## amorphous InGaZnO4 of low density (4.75 g/cm³), Zn atom (neighbours O at 1.86, 1.95, 1.99 and 2.15 Å; nearest metal In at 2.77 Å; 4.16 Å from the defect) at an O vacancy holding one H (charge 0; as H on metal; the missing O was bonded to 2 In and 1 Ga; nearest metals Ga at 1.7 Å, In at 1.9 Å, Ga at 3.3 Å, In at 3.4 Å and Zn at 3.7 Å)
r2SCAN meta-GGA results
remark: not checked against measurements; a learned potential made the glass; the isotropic part lacks core polarization; this form is never the stable one in HSE06
A_iso(⁶⁷Zn): 5.4 MHz
principal ⁶⁷Zn hyperfine coupling constant of smallest magnitude: 4.9 MHz
principal ⁶⁷Zn hyperfine coupling constant of intermediate magnitude: 5.4 MHz
⁶⁷Zn hyperfine tensor eigenvalue of greatest magnitude: 5.9 MHz

## amorphous 1:3:6 indium-gallium-zinc oxide, Zn atom (neighbours O at 1.95, 1.97, 1.99 and 2.05 Å; nearest metal Zn at 3.03 Å; 4.53 Å from the defect) at an O vacancy (charge +1; the missing O was bonded to 2 Ga and 2 Zn; nearest metals Ga at 1.8 Å, Zn at 1.9 Å, Ga at 2.4 Å, Zn at 2.4 Å and Ga at 3.5 Å)
LAK on r²SCAN geometries results
remark: not checked against measurements; a learned potential made the glass; the isotropic part lacks core polarization; this form is never the stable one in HSE06
A_iso(⁶⁷Zn): 6.4 MHz
principal ⁶⁷Zn hyperfine coupling constant of smallest magnitude: 5.7 MHz
principal ⁶⁷Zn hyperfine coupling constant of intermediate magnitude: 6.2 MHz
⁶⁷Zn hyperfine tensor eigenvalue of greatest magnitude: 7.3 MHz

## a-GaZnO (Ga:Zn = 1:1), Zn atom (neighbours O at 1.87, 1.90 and 1.91 Å; nearest metal Ga at 3.03 Å; 2.11 Å from the defect) at an O vacancy (charge +1; the missing O was bonded to 1 Ga and 3 Zn; nearest metals Ga at 1.8 Å, Zn at 2.1 Å, Zn at 2.7 Å, Ga at 2.8 Å and Zn at 3.1 Å)
r2SCAN meta-GGA results
remark: not checked against measurements; a learned potential made the glass; the isotropic part lacks core polarization; this form is never the stable one in HSE06
A_iso(⁶⁷Zn): -1.8 MHz
principal ⁶⁷Zn hyperfine coupling constant of smallest magnitude: 3.1 MHz
principal ⁶⁷Zn hyperfine coupling constant of intermediate magnitude: -3.7 MHz
⁶⁷Zn hyperfine tensor eigenvalue of greatest magnitude: -4.9 MHz

## amorphous In-Ga-Zn oxide (In:Ga:Zn = 1:1:2), Zn atom (neighbours O at 1.92, 1.97, 2.05 and 2.05 Å; H at 1.70 Å; nearest metal In at 2.91 Å; 1.7 Å from the defect) at interstitial H (charge 0; as H on metal; nearest metals Zn at 1.7 Å, Ga at 2.0 Å, Zn at 2.3 Å, Ga at 2.5 Å and Ga at 3.4 Å)
LAK on r²SCAN geometries results
remark: a learned potential made the glass; the structure isn't a minimum in HSE06; the isotropic part lacks core polarization; this form is never the stable one in HSE06
A_iso(⁶⁷Zn): -46.5 MHz
principal ⁶⁷Zn hyperfine coupling constant of smallest magnitude: -30.1 MHz
principal ⁶⁷Zn hyperfine coupling constant of intermediate magnitude: -44.2 MHz
⁶⁷Zn hyperfine tensor eigenvalue of greatest magnitude: -65.2 MHz

## amorphous 1:1:4 indium-gallium-zinc oxide, Zn atom (neighbours O at 1.88, 1.98, 2.00 and 2.01 Å; nearest metal Ga at 2.92 Å; 2.54 Å from the defect) at an O vacancy holding two H (charge +1; as two H on metals; the missing O was bonded to 1 In and 3 Zn; nearest metals Zn at 1.8 Å, Zn at 1.9 Å, Zn at 2.1 Å, In at 2.6 Å and Ga at 3.2 Å)
r2SCAN meta-GGA results
remark: a learned potential made the glass; the isotropic part lacks core polarization; this form is never the stable one in HSE06
A_iso(⁶⁷Zn): -6.0 MHz
principal ⁶⁷Zn hyperfine coupling constant of smallest magnitude: -5.7 MHz
principal ⁶⁷Zn hyperfine coupling constant of intermediate magnitude: -6.1 MHz
⁶⁷Zn hyperfine tensor eigenvalue of greatest magnitude: -6.3 MHz

## amorphous Ga-Zn oxide (Ga:Zn = 1:2), Zn atom (neighbours O at 1.90, 1.95, 2.02 and 2.08 Å; nearest metal Zn at 2.99 Å; 4.97 Å from the defect) at an O vacancy (charge +1; the missing O was bonded to 2 Ga and 2 Zn; nearest metals Ga at 1.7 Å, Zn at 2.4 Å, Zn at 2.7 Å, Ga at 2.9 Å and Zn at 3.3 Å)
LAK on r²SCAN geometries results
remark: not checked against measurements; a learned potential made the glass; it may ionize in a larger cell; the isotropic part lacks core polarization; this form is never the stable one in HSE06
A_iso(⁶⁷Zn): 3.9 MHz
principal ⁶⁷Zn hyperfine coupling constant of smallest magnitude: 3.6 MHz
principal ⁶⁷Zn hyperfine coupling constant of intermediate magnitude: 3.8 MHz
⁶⁷Zn hyperfine tensor eigenvalue of greatest magnitude: 4.3 MHz

## a-GaZnO (Ga:Zn = 1:5), Zn atom (neighbours O at 1.97, 1.98, 1.99 and 2.00 Å; nearest metal Zn at 2.74 Å; 4.61 Å from the defect) at an O vacancy (charge +1; the missing O was bonded to 1 Ga and 2 Zn; nearest metals Ga at 1.8 Å, Zn at 1.9 Å, Zn at 2.0 Å, Zn at 3.2 Å and Ga at 3.2 Å)
r2SCAN meta-GGA results
remark: not checked against measurements; a learned potential made the glass; the isotropic part lacks core polarization; this form is never the stable one in HSE06
A_iso(⁶⁷Zn): 10.9 MHz
principal ⁶⁷Zn hyperfine coupling constant of smallest magnitude: 9.8 MHz
principal ⁶⁷Zn hyperfine coupling constant of intermediate magnitude: 10.0 MHz
⁶⁷Zn hyperfine tensor eigenvalue of greatest magnitude: 12.8 MHz

## amorphous 5:1:6 indium-gallium-zinc oxide, metal with the most spin at interstitial H (charge 0; with a neutral H atom or a hole on O)
HSE06 on r²SCAN geometries results
remark: a learned potential made the glass; the isotropic part lacks core polarization; such forms are almost never the stable ones; most sites ionize in HSE06
isotropic ⁶⁷Zn hyperfine coupling (mean over 9 sites where that is Zn): -47.0 MHz
isotropic ⁶⁷Zn hyperfine coupling (lowest of 9 sites where that is Zn): -81.0 MHz
isotropic ⁶⁷Zn hyperfine coupling (highest of 9 sites where that is Zn): 2.0 MHz
scatter (1σ) of the isotropic ⁶⁷Zn hyperfine coupling (over 9 sites where that is Zn): 25 MHz
isotropic ⁶⁷Zn hyperfine coupling (mean over the 3 sites where it's bonded to 3 O and 1 H): -29.0 MHz
isotropic ⁶⁷Zn hyperfine coupling (mean over the 6 sites where it's bonded to 4 O and 1 H): -57.0 MHz

## a-InZnO (In:Zn = 1:3), Zn atom (neighbours O at 1.98, 2.00, 2.02 and 2.04 Å; H at 1.77 Å; nearest metal Zn at 3.00 Å; 1.77 Å from the defect) at an O vacancy holding two H (charge +1; as two H on metals; the missing O was bonded to 4 Zn; nearest metals Zn at 1.7 Å, Zn at 2.0 Å, Zn at 2.5 Å, Zn at 3.2 Å and Zn at 3.5 Å)
HSE06 on r²SCAN geometries results
remark: a learned potential made the glass; the structure isn't a minimum in HSE06; the isotropic part lacks core polarization; this form is never the stable one in HSE06
A_iso(⁶⁷Zn): -66.1 MHz
principal ⁶⁷Zn hyperfine coupling constant of smallest magnitude: -53.1 MHz
principal ⁶⁷Zn hyperfine coupling constant of intermediate magnitude: -64.0 MHz
⁶⁷Zn hyperfine tensor eigenvalue of greatest magnitude: -81.4 MHz

## amorphous In-Zn oxide (In:Zn = 1:1), Zn atom (neighbours O at 1.87, 1.91 and 2.00 Å; H at 1.63 Å; nearest metal Zn at 2.85 Å; 1.63 Å from the defect) at interstitial H (charge 0; as H on metal; nearest metals Zn at 1.6 Å, Zn at 1.9 Å, In at 2.4 Å, Zn at 3.1 Å and Zn at 3.2 Å)
r2SCAN meta-GGA results
remark: a learned potential made the glass; the structure isn't a minimum in HSE06; the isotropic part lacks core polarization; this form is never the stable one in HSE06
A_iso(⁶⁷Zn): -33.8 MHz
principal ⁶⁷Zn hyperfine coupling constant of smallest magnitude: -14.2 MHz
principal ⁶⁷Zn hyperfine coupling constant of intermediate magnitude: -34.5 MHz
⁶⁷Zn hyperfine tensor eigenvalue of greatest magnitude: -52.6 MHz

## amorphous 2:1:2 indium-gallium-zinc oxide, metal with the most spin at an O vacancy (charge +1)
HSE06 on r²SCAN geometries results
remark: not checked against measurements; a learned potential made the glass; the isotropic part lacks core polarization; such forms are almost never the stable ones; most sites may ionize in a larger cell
isotropic ⁶⁷Zn hyperfine coupling (mean over 5 sites where that is Zn): 329 MHz
isotropic ⁶⁷Zn hyperfine coupling (lowest of 5 sites where that is Zn): 235 MHz
isotropic ⁶⁷Zn hyperfine coupling (highest of 5 sites where that is Zn): 408 MHz
scatter (1σ) of the isotropic ⁶⁷Zn hyperfine coupling (over 5 sites where that is Zn): 75 MHz

## amorphous 2:3:1 indium-gallium-zinc oxide, Zn atom (neighbours O at 1.91, 1.97, 2.03, 2.09 and 2.47 Å; nearest metal In at 2.91 Å; 4.85 Å from the defect) at an O vacancy (charge +1; the missing O was bonded to 2 In and 1 Ga; nearest metals In at 1.7 Å, Ga at 1.8 Å, In at 2.5 Å, Ga at 2.9 Å and Zn at 3.0 Å)
HSE06 on r²SCAN geometries results
remark: not checked against measurements; a learned potential made the glass; the isotropic part lacks core polarization; this form is never the stable one in HSE06
A_iso(⁶⁷Zn): 13.4 MHz
principal ⁶⁷Zn hyperfine coupling constant of smallest magnitude: 12.5 MHz
principal ⁶⁷Zn hyperfine coupling constant of intermediate magnitude: 12.7 MHz
⁶⁷Zn hyperfine tensor eigenvalue of greatest magnitude: 14.8 MHz

## amorphous 2:1:3 indium-gallium-zinc oxide, Zn atom (neighbours O at 1.85, 1.93 and 1.99 Å; nearest metal Zn at 2.96 Å; 1.96 Å from the defect) at an O vacancy (charge +1; the missing O was bonded to 1 Ga and 2 Zn; nearest metals Ga at 1.7 Å, Zn at 2.0 Å, Zn at 2.1 Å, Zn at 3.0 Å and Ga at 3.5 Å)
HSE06 on r²SCAN geometries results
remark: not checked against measurements; a learned potential made the glass; the isotropic part lacks core polarization; this form is never the stable one in HSE06
A_iso(⁶⁷Zn): 40.5 MHz
principal ⁶⁷Zn hyperfine coupling constant of smallest magnitude: 36.0 MHz
principal ⁶⁷Zn hyperfine coupling constant of intermediate magnitude: 37.6 MHz
⁶⁷Zn hyperfine tensor eigenvalue of greatest magnitude: 47.8 MHz

## amorphous 1:3:2 indium-gallium-zinc oxide, Zn atom (neighbours O at 1.89, 1.89 and 1.93 Å; H at 1.86 Å; nearest metal Zn at 2.86 Å; 1.86 Å from the defect) at interstitial H (charge 0; as H on metal; nearest metals Zn at 1.7 Å, Zn at 1.9 Å, Zn at 2.7 Å, In at 2.8 Å and Zn at 2.8 Å)
LAK on r²SCAN geometries results
remark: a learned potential made the glass; the isotropic part lacks core polarization; this form is never the stable one in HSE06
A_iso(⁶⁷Zn): -36.6 MHz
principal ⁶⁷Zn hyperfine coupling constant of smallest magnitude: -26.4 MHz
principal ⁶⁷Zn hyperfine coupling constant of intermediate magnitude: -36.1 MHz
⁶⁷Zn hyperfine tensor eigenvalue of greatest magnitude: -47.4 MHz

## a-InZnO (In:Zn = 2:1), Zn atom (neighbours O at 1.87, 1.94 and 2.00 Å; nearest metal In at 2.96 Å; 2.36 Å from the defect) at an O vacancy holding one H (charge 0; as H on metal; the missing O was bonded to 3 In; nearest metals In at 1.7 Å, Zn at 2.4 Å, In at 2.5 Å, Zn at 2.5 Å and Zn at 3.2 Å)
HSE06 on r²SCAN geometries results
remark: not checked against measurements; a learned potential made the glass; the structure isn't a minimum in HSE06; it may ionize in a larger cell; the isotropic part lacks core polarization; this form is never the stable one in HSE06
A_iso(⁶⁷Zn): -10.0 MHz
principal ⁶⁷Zn hyperfine coupling constant of smallest magnitude: -3.4 MHz
principal ⁶⁷Zn hyperfine coupling constant of intermediate magnitude: -11.1 MHz
⁶⁷Zn hyperfine tensor eigenvalue of greatest magnitude: -15.6 MHz

## a-InZnO (In:Zn = 1:5), Zn atom (neighbours O at 1.86, 1.90 and 1.95 Å; nearest metal Zn at 2.68 Å; 2.42 Å from the defect) at an O vacancy (charge +1; the missing O was bonded to 1 In and 3 Zn; nearest metals Zn at 2.0 Å, In at 2.0 Å, Zn at 2.3 Å, Zn at 2.4 Å and Zn at 3.6 Å)
HSE06 on r²SCAN geometries results
remark: not checked against measurements; a learned potential made the glass; the isotropic part lacks core polarization; this form is never the stable one in HSE06
A_iso(⁶⁷Zn): 13.1 MHz
principal ⁶⁷Zn hyperfine coupling constant of smallest magnitude: 9.9 MHz
principal ⁶⁷Zn hyperfine coupling constant of intermediate magnitude: 11.4 MHz
⁶⁷Zn hyperfine tensor eigenvalue of greatest magnitude: 18.1 MHz

## a-InZnO (In:Zn = 1:2), Zn atom (neighbours O at 1.91, 1.92 and 1.95 Å; nearest metal In at 2.84 Å; 1.73 Å from the defect) at an O vacancy (charge +1; the missing O was bonded to 2 In and 1 Zn; nearest metals Zn at 1.7 Å, In at 1.8 Å, In at 2.3 Å, In at 3.3 Å and Zn at 3.6 Å)
HSE06 on r²SCAN geometries results
remark: not checked against measurements; a learned potential made the glass; the isotropic part lacks core polarization; this form is never the stable one in HSE06
A_iso(⁶⁷Zn): 132 MHz
principal ⁶⁷Zn hyperfine coupling constant of smallest magnitude: 120 MHz
principal ⁶⁷Zn hyperfine coupling constant of intermediate magnitude: 123 MHz
⁶⁷Zn hyperfine tensor eigenvalue of greatest magnitude: 152 MHz

## a-GaZnO (Ga:Zn = 5:1), Zn atom (neighbours O at 1.97, 1.98, 1.99, 2.20 and 2.33 Å; nearest metal Ga at 2.90 Å; 4.15 Å from the defect) at an O vacancy holding one H (charge 0; as H on metal; the missing O was bonded to 2 Ga and 1 Zn; nearest metals Ga at 1.7 Å, Ga at 1.8 Å, Zn at 2.4 Å, Ga at 2.9 Å and Ga at 3.1 Å)
HSE06 on r²SCAN geometries results
remark: not checked against measurements; a learned potential made the glass; the isotropic part lacks core polarization; this form is never the stable one in HSE06
A_iso(⁶⁷Zn): 8.2 MHz
principal ⁶⁷Zn hyperfine coupling constant of smallest magnitude: 7.5 MHz
principal ⁶⁷Zn hyperfine coupling constant of intermediate magnitude: 7.7 MHz
⁶⁷Zn hyperfine tensor eigenvalue of greatest magnitude: 9.3 MHz